Calculated properties

formula	symmetry	case	method	D(E) averaged from about 0.2 eV below to about 0.2 eV above E_F [states/eV per atom]	spin polarization near E_F [%]	max. atomic spin moment m_s [μ_B]
L21 GdAg2In	-	+4.5% [110]/[001] shear strain	HISS	0.264	-13.00	7.111
CaEuFe4Si4	Cmmm	-3% biaxial strain parallel to (010), zero out-of-plane strain	hybrid DFT (HSE06)	0.308	25.81	6.837